Computed values

We ran CHGNet 0.3.0 (machine-learned potential) on ordered In0.25Al0.75N (No. 156) and found that its volume is 12 Å³/atom.

We ran CHGNet 0.3.0 (machine-learned potential) on SrSnHfZrO6 (R3m) and found that its volume is 15 Å³/atom.

We ran DFT (r2SCAN) on BaSr2Ge3O9 (No. 123) and found that its volume is 11 Å³/atom.

When Mg3Ag4In (No. 166) (-0.5% biaxial strain parallel to (0001)) is calculated with SevenNet-l3i5 (machine-learned potential), the volume is 19 Å³/atom.